Computed values

formula & space group & case & method & κ$_L$ along a [W m-1 K-1] & κ$_{ph}$ ∥ b [W m-1 K-1] & LTC along the c-axis [W m-1 K-1] \\
\hline
lanthanum cobalt indium oxide La$_2$CoInO$_6$ & No. 14 & at 300 kelvin & r²SCAN+U & 4.5 & 3.9 & 4.6 \\